Simulation summary

Formula; System; Theory; Remark; Result
aqueous-phase reaction SiH2(OH)-Si(SiH3)2GeH3 + HF2⁻ (Si–Si cleavage, SiGe cluster model); with 3 extra explicit water molecules and 1 M etchant, via an associative route; PBE0-D3(BJ)/SMD//B3LYP-D4; "this method missed its lab check; rough, as its top isn't a saddle"; "overall free-energy barrier ΔG‡ (25 °C, largest climb from the reactants or any earlier minimum) 80.4 kJ/mol; log10(k_Eyring/s⁻¹) per bond at 25 °C with 1 mol/L etchant -1.3"
the aqueous cleavage of the Si-F bond of Si(OSiH3)3-F (a cluster model of fluorinated SiO2) by water (helped by NH3); 3 further explicit waters, etchant at 1 mol/L, an alternative to the lowest path found, associative path; LC-ωPBE-D3(BJ)/SMD//B3LYP-D4; this method missed its lab check; overall free-energy barrier ΔG‡ (25 °C, largest climb from the reactants or any earlier minimum) 54.5 kJ/mol